silver tricyanomethanide in #46 (+0.8% biaxial strain in the (010) plane) was studied in r2SCAN+D3(BJ) (remark: doubtful), where its electron effective mass equals 3.51 mₑ.
Ag2CuPO4 in #1 (-0.8% uniaxial strain along [001]) was studied in LAK, where its electron effective mass equals 0.86 mₑ.
C14H10N4O4 in P-1 (-2.4% uniaxial strain along [100]) was studied in DFT (LDA), where its electron effective mass equals 3.23 mₑ.
Rb2TeCl4Br2 in #139 (+1.6% uniaxial strain along [110]) was studied in DFT-r2SCAN, where its electron effective mass equals 0.53 mₑ.
C8H4As2 in P21/c (at 4 GPa) was studied in r2SCAN+D3(BJ), where its electron effective mass equals 0.57 mₑ.
Within GLLB-SC, zinc-blende beryllium telluride (-2.4% uniaxial strain along [110]) is found to have an electron effective mass of 0.36 mₑ.
wolframite indium niobate (-0.8% uniaxial strain along [100]) was studied in DFT-PBEsol, where its electron effective mass equals 1.11 mₑ.
C12H6N2O2S in P21/c (at 2 GPa) was studied in r2SCAN+D3(BJ), where its electron effective mass equals 3.98 mₑ.
Within DFT-HSE06, gahnite (zinc aluminate) (-1% uniaxial strain along [110]) is found to have an electron effective mass of 0.37 mₑ.
CAuClSe in Cmcm (-1.5% biaxial strain in the (010) plane, other dimensions held) was studied in DFT (LDA), where its electron effective mass equals 0.94 mₑ.
double perovskite Ba2ZnMoO6 was studied in EV93, where its electron effective mass equals 1.60 mₑ.
Within mBEEF, Zn2SiTe4 in I-42m (remark: doubtful) is found to have an electron effective mass of 0.67 mₑ.
Rb2InBiCl6 in #146 (on the lattice of K2InBiCl6) was studied in DFT-r2SCAN, where its electron effective mass equals 0.51 mₑ.
Fr2AsOF5 in #107 (-2.4% uniaxial strain along [110], other dimensions held) was studied in MVS, where its electron effective mass equals 0.69 mₑ.
Ba4SSe3 in #166 was studied in MS-PBEl, where its electron effective mass equals 0.44 mₑ.
Within r2SCAN+D3(BJ), chlorogermane in #36 (on the lattice of SiH3Cl) is found to have an electron effective mass of 0.55 mₑ.
Within MS-PBEl, tetragonal CHN is found to have an electron effective mass of 1.11 mₑ.
Ag3NO3Se in #161 (+1.5% uniaxial strain along [1-100]) was studied in vdW-DF3-opt1, where its electron effective mass equals 0.50 mₑ.
Within r2SCAN+D4, C7H5NS5 in P-1 (-0.5% uniaxial strain along [100]) is found to have an electron effective mass of 1.64 mₑ.
Within DFT-HSE06, Pb8SSe7 in #187 is found to have an electron effective mass of 0.24 mₑ.
Br in Cmce was studied in rev-vdW-DF2 (remark: doubtful), where its electron effective mass equals 2.07 mₑ.
Within DFT-HSE06, BaCuPO4 in I-4 (remark: doubtful: it relaxed to a cell whose proportions differ from the given one's by over 8%) is found to have an electron effective mass of 0.51 mₑ.
Within WC, Sn2HgC3N6 in #12 is found to have an electron effective mass of 0.54 mₑ.
Within SCAN+rVV10, Pb5CdSeTe5 in #156 (-2.4% biaxial strain in the (0001) plane, other dimensions held) is found to have an electron effective mass of 0.18 mₑ.